Zr4AuGa [P4/mcc] by BEEF-vdW => density of electronic states g(E) within roughly 0.4 eV on either side of the Fermi level 1.220 states/eV per atom
Rh3Ni2 [I4/mmm], Au substituting for Rh (next to 4 Ni and 8 Rh), 1 in 15 by PBEsol => density of electronic states g(E) within roughly 0.4 eV on either side of the Fermi level 1.716 states/eV per atom
MgSc2In [Pmmm], neutral Vac_In, supercell of 32 atoms by r2SCAN+SOC => density of electronic states g(E) within roughly 0.4 eV on either side of the Fermi level 0.910 states/eV per atom
Mg2Ge [P4/nmm], Al substituting for Mg (12-fold site), 1 in 16 by HSE06 => density of electronic states g(E) within roughly 0.4 eV on either side of the Fermi level 0.201 states/eV per atom
ordered Sn0.5Ge1.5C [P3m1], neutral Vac_Ge (site 1 of 3), supercell of 24 atoms by v2-sregTM => density of electronic states g(E) within roughly 0.4 eV on either side of the Fermi level 0.213 states/eV per atom
Ni6InSb [P-6m2] by LDA => density of electronic states g(E) within roughly 0.4 eV on either side of the Fermi level 0.904 states/eV per atom
Sr4Pd4Au4As4BiSb3 [I4mm] by rVV10 => density of electronic states g(E) within roughly 0.4 eV on either side of the Fermi level 0.421 states/eV per atom
Zr2O [P-31m], neutral Vac_O (site 2 of 2), supercell of 27 atoms by PBEsol (remark: doubtful: the average over energy may be far from the value at the Fermi level itself, and can even change the other way) => density of electronic states g(E) within roughly 0.4 eV on either side of the Fermi level 0.551 states/eV per atom
Pd5Se8 [I-4m2], neutral Vac_Pd (6-fold site), supercell of 26 atoms by rev-vdW-DF2 => density of electronic states g(E) within roughly 0.4 eV on either side of the Fermi level 0.504 states/eV per atom
TaNb4VC3 [P3m1], B_C (next to 3 Nb and 3 V), 1/12 substitution by TM => density of electronic states g(E) within roughly 0.4 eV on either side of the Fermi level 0.512 states/eV per atom
Cr3Al [Pm-3n] by WC => density of electronic states g(E) within roughly 0.4 eV on either side of the Fermi level 0.665 states/eV per atom
V5Mn6Ge [Cmmm] by PBEsol => density of electronic states g(E) within roughly 0.4 eV on either side of the Fermi level 0.632 states/eV per atom, spin polarization near EF -14.21 %, Hill-averaged shear modulus GH 122.9 GPa, modulus of elasticity (Hill average) 317.4 GPa, largest local spin magnetic moment μ_spin 0.273 Bohr magnetons, isotropic Poisson ratio (VRH) 0.292
Au4AgCu2Sn5 [P3m1] by r²SCAN => density of electronic states g(E) within roughly 0.4 eV on either side of the Fermi level 0.363 states/eV per atom
Y3PdAg2 [P-3m1] by r2SCAN+SOC => density of electronic states g(E) within roughly 0.4 eV on either side of the Fermi level 0.644 states/eV per atom
Y4As3Te [P6_3/mmc], Cl_Te, 1/6 substitution by LDA => density of electronic states g(E) within roughly 0.4 eV on either side of the Fermi level 0.291 states/eV per atom
Cr2PtRh5 [P4/mmm], distant pair by vdW-DF-cx => density of electronic states g(E) within roughly 0.4 eV on either side of the Fermi level 1.054 states/eV per atom, spin polarization near EF 34.72 %, net μ_spin per cell 6.169 Bohr magnetons, largest local spin magnetic moment μ_spin 2.136 Bohr magnetons